Calculated properties

Formula; Symmetry; Theory; mh* along b [m0]; Hole effective mass along a [m0]
K2Ru(NO)(NO2)2Cl3; #11; r2SCAN meta-GGA; 5.8; 6.0